DFT results

At the optB86b-vdW level, a neutral Cu vacancy (next to 4 Ag and 8 Cu) in AgCu3 (P4/mmm) (32-atom cell) shows a DOS within ~0.4 eV of E_F of 0.293 states/eV per atom. At the r2SCAN+rVV10 level, AlC2Cr2Ti (P6_3/mmc) shows a DOS within ~0.4 eV of E_F of 0.474 states/eV per atom, a DOS spin polarization near E_F of 38.47 % and a maximum site-projected spin moment of 1.795 μB. According to DFT-PBEsol, GaZnZr4 (P4/mcc) has a DOS within ~0.4 eV of E_F of 1.094 states/eV per atom. At the DFT-PBEsol level, a neutral Sb interstitial in Sc10Ga3Sb3 (P-62m) (32-atom cell) shows a DOS within ~0.4 eV of E_F of 0.861 states/eV per atom.